We ran rev-vdW-DF2 on a layer of atomic N on the Mo(110) surface (5.3 N atoms per nm²) (remark: this method missed its lab check on pure metals) and found that its mean adsorption energy per N atom (N taken from gaseous NH3 minus 3/2 H2, negative if exothermic) is -1.04 eV.